Computed values

| Compound | System | Theory | Remark | Energy change on moving the solute from a substitutional site in bulk Cu to the segregation site [eV] |
|---|---|---|---|---|
| Si at the Σ3 symmetric tilt boundary with (112) boundary plane and [1-10] tilt axis in fcc Cu | substituting for Cu 1.1 Å from the boundary plane, one solute atom per 0.63 nm² | DFT-r2SCAN | this method missed its lab check | -0.09 |